DFT results

rhombohedral ordered Cd0.75Zn0.25S0.5Te0.5 [R3m, #160] was studied in r2SCAN meta-GGA (remark: without LO-TO splitting), where its highest Γ-point phonon frequency equals 307 1/cm.
Within GGA-PBEsol, orthorhombic ordered Ge0.3Si0.7 [Imm2, #44] is found to have a wavenumber of the lowest-lying optical phonon at the Brillouin zone centre (negative if imaginary) of 76.37 1/cm.